Calculated properties

Crystal  Space group  System  Method  Remark  Result
(100) tetragonal As2 Pd1 Y1 surface  P4/nmm, No. 129  12.0 Å thin film  r²SCAN  -  density of states N(E) averaged over approximately EF ± 0.2 eV 0.531 states/eV per atom
hexagonal Al1 As1 C2 Nb4  P6̄m2, No. 187  -  SCAN  -  density of states N(E) averaged over approximately EF ± 0.4 eV 0.358 states/eV per atom
LaScNi2Sn2  P-3m1  -  HSE  -  density of states N(E) averaged over approximately EF ± 0.2 eV 0.322 states/eV per atom
hexagonal C2 Se1 Sn1 V4  P6̄m2, No. 187  -  r²SCAN  -  a-axis lattice constant 3.149 Å; cell length c 11.97 Å
InAl4P3Sb2  R3m  -  r2SCAN+SOC  doubtful: it includes the strain energy of another functional's geometry  heat of formation -0.43 eV/atom
hexagonal Mo1 Si1 V1  P6̄2m, No. 189  -  LDA  -  calculated band-gap energy 0.00 eV
orthorhombic Au4 Ba2 In3 Sb1  C222, No. 21  -  r²SCAN  -  density of states N(E) averaged over approximately EF ± 0.4 eV 0.503 states/eV per atom
cubic Ba4 La1 O12 Sn3  Im3̄m, No. 229  -  r²SCAN  -  density of states N(E) averaged over approximately EF ± 0.4 eV 0.630 states/eV per atom